When the (11-20) surface plane of rhombohedral Nd2Au2Zn15 in R-3m, rhombohedral is calculated with r2SCAN, the surface energy is 1.22 J/m².

When orthorhombic NbMnB3 in Cmcm, orthorhombic is calculated with PBEsol, the volume is 8.7 Å³ per atom.

When the (103) surface plane of orthorhombic MoIr2 in Pnma, orthorhombic is calculated with r2SCAN, the surface energy is 3.08 J/m².

We ran r²SCANh on triclinic RbAg7B24O40 in P1, triclinic and found that its volume is 9.4 Å³ per atom.

When the (100) surface plane of cubic MgCu4Sn in F-43m, cubic is calculated with r2SCAN, the surface energy is 1.36 J/m².

When the (211) surface plane of cubic Fe2VSi in Fm-3m, cubic is calculated with r2SCAN, the work function is 4.12 eV.

We ran r2SCAN on orthorhombic TaV3C in Pnma, orthorhombic and found that its density is 9.47 g/cm³, its energy above competing phases is 41 meV/atom, its cohesive energy is 6.29 eV/atom and its states at Fermi level is 0.55 per eV per atom.

We ran vdW-DF3-opt2 on niobium trisulfide-I in P-1, triclinic and found that its formation energy is -0.89 eV per atom.

When the (010) surface plane of monoclinic Hg12Cd11BeO24 in C2/m, monoclinic is calculated with r2SCAN (remark: perhaps lowered by a distortion), the surface energy is 0.60 J/m².

When orthorhombic CdAl4As4S in Pmn21, orthorhombic (carriers: holes) is calculated with HSE06 with spin-orbit coupling where it matters, averaged at 300 K, over all directions, the mean hole mass in HSE06 is 0.52 mₑ.

We ran r2SCAN on Zn3In2F8 in R-3m and found that its computed band gap is 3.03 eV.

When monoclinic HgBiSb in C2/m, monoclinic is calculated with r²SCAN+rVV10, the magnetic moment is 0.00 μB per atom.

We ran HSE06 on Sm2SnI2 in R-3m (remark: 4f levels left out) and found that its computed least direct gap is 0.66 eV.

When Sc2AlC in P63/mmc (no spin) is calculated with r2SCAN, the shear modulus is 61 GPa and the Young's modulus is 150 GPa.

When the (101) surface plane of tetragonal Li2SrSnO4 in I-42m, tetragonal is calculated with r2SCAN, the surface energy is 1.00 J/m².

We ran r2SCAN on rhombohedral U2Al3Si in R-3m, rhombohedral and found that its formation energy is -0.31 eV per atom.